| compound | system | functional | remark | impurity segregation energy with respect to the substitutional position in bulk Ru (negative = attractive) [eV] |
|---|---|---|---|---|
| Zn at the Σ13 (31-40)[0001] STGB in hcp Ru | substituting for Ru 2.5 Å from the boundary plane, one solute atom per 0.83 nm² | DFT (r2SCAN) | this method missed its lab check | -0.34 |